Calculated properties

formula & system & method & Bader charge of the Zr atom [e] & total Bader charge of the ligands [e] & outward displacement of the Zr atom [Å] & length of the Zr atom's shortest bond to the surface [Å] & number of the Zr atom's remaining bonds to the surface \\
\hline
β-phase ZrF$_{4}$(100) with a single added ZrF$_{4}$ unit & added Zr atom (originally bonded to 6 F) carrying 1 OiPr (the surface has 1 F fewer), surface unit cell of 1.54 nm² & r²SCAN+rVV10 & 2.81 & -0.50 & -0.38 & 2.02 & 5 \\